Computed values

Calculations on the reaction O-H* + SiH2(NEt2)2 → O-SiH(NEt2)2* + H2 (SiH2(NEt2)2 = bis(diethylamino)silane) on amorphous SiO2 with 4.1 OH per nm² (1.45 nm² cell) with r²SCAN+rVV10 (remark: one patch of a glass that a learned potential made; the slab has a lower form) yield a Si–O bond length of the newly formed bond in the product of 1.65 Å.

Calculations on the etch step (*Si)Si(OH)3 + H2O2(g) → *Si(OH) + Si(OH)4(g) (H2O2 breaking the last Si-Si back bond; once the site has reacted with 2 H2O) on Si(111) surface with each topmost Si atom bonded to one H atom (1.15 nm² slab model) with r²SCAN+rVV10 (remark: may include the relief of strain in an etched pit) yield a new Si-O bond length in the product of 1.67 Å.